First-principles data

rev-vdW-DF2 run on cleavage of SiH3Cl* into SiH3* and Cl* on CoSi(100) with Co/Si termination and 1.9 preadsorbed Cp per nm², slab cell with a surface area of 1.56 nm² (remark: not checked against measurements; it may split as it lands) finished: reaction energy with each species adsorbed separately = -0.09 eV
RPBE on rescaled r2SCAN geometries run on NiSi (Pnma), interstitial O, under 1 bar each of H2O and H2, if no compound forms (remark: not checked against measurements) finished: common logarithm of the equilibrium O-to-host atom ratio in solid solution at 100 °C = -36.7, common logarithm of the equilibrium O-to-host atom ratio in solid solution at 400 °C = -21.3, common logarithm of the equilibrium O-to-host atom ratio in solid solution at 800 °C = -14.0
rev-vdW-DF2 run on bilayer of GaSe-type GaInS2 (S-In-Ga-S from the bottom) on SnSe2 in AbC AbbA stacking, anion positions in capital letters, lowest plane first, strained to remove the lattice mismatch (remark: not checked against measurements) finished: Δφ (electrostatic potential in vacuum, above minus below) = 259.3 mV, in-plane rigid-layer mode frequency = 16.0 cm⁻¹, interlayer breathing frequency ω_LB in the rigid-layer model = 27.1 cm⁻¹
HISS + one-dimensional multiphonon theory with HSE06 coupling run on monoclinic HfO2 (P21/c), Si on Hf's site next to Si on Hf's site, net spin 1 μB at charge -1 and 0 μB at charge -2 (remark: one charge is never the lowest (negative U); such values missed their lab check badly, and real capture can be far faster) finished: electron capture cross-section σ_n at 300 K via direct multiphonon emission, defect charge q = -1 before capture = 7.5e-17 cm²